First-principles data

* Zn₂SiO₄ with an amorphous structure, reaction Si-O + NH3 → Si-NH2 + H-O of one molecule with one Si-O bond, product, representative 1.64 Å bond, attacked Si with 4 O neighbours, leaving O with 1 Si + 2 Zn neighbours at 121° and 125° to the bond: r²SCAN+rVV10 (remark: a learned potential made the glass; other bonds change too) q_Bader(attacked Si) 3.19 e, QTAIM charge of the leaving O atom -1.31 e, atoms-in-molecules (AIM) net charge of the molecule's nitrogen -1.64 e, Bader effective charge of the H atom that undergoes transfer 0.63 e
* Hf₂Si₂O₅N₂ with an amorphous structure, reaction Si-O + NH3 → Si-NH2 + H-O of one molecule with one Si-O bond, at one 1.59 Å bond picked for a low transition state, with the attacked Si bonded to 3 O and 1 N, and the leaving O to 1 Si and 1 Hf at an angle of 132° to the bond, at the transition state: r²SCAN+rVV10 (remark: a learned potential made the glass; other bonds change too; the highest of 3 saddles) q_Bader(attacked Si) 3.14 e, QTAIM charge of the leaving O atom -1.33 e, atoms-in-molecules (AIM) net charge of the molecule's nitrogen -1.63 e, Bader effective charge of the H atom that undergoes transfer 0.60 e
* SiOCN glass (H atomic fraction 11%, model stoichiometry Si₄₀O₄₀N₁₈C₁₀H₁₄), reaction Si-C + CH3OH → Si-OCH3 + H-C of one molecule with one Si-C bond, at one 1.88 Å bond picked as typical, with the attacked Si bonded to 2 O, 1 N and 1 C, and the leaving C to 2 H and 2 Si at angles of 106°, 106° and 129° to the bond, before the molecule comes: r²SCAN+rVV10 (remark: the glass is a bond-switching model) q_Bader(attacked Si) 3.11 e, QTAIM charge of the leaving C atom -1.49 e
* hydrogenated amorphous silicon, with 10% H (modelled as H12Si108), reaction Si-H + NH3 → Si-NH2 + H2 of one molecule with one Si-H bond, at one 1.5 Å bond picked as typical, with the attacked Si bonded to H at 1.50, Si at 2.30, Si at 2.32 and Si at 2.32 Å, and the leaving H to 1 Si, before the molecule comes: r²SCAN+rVV10 (remark: a learned potential made the glass) q_Bader(attacked Si) 0.93 e, QTAIM charge of the leaving H atom -0.64 e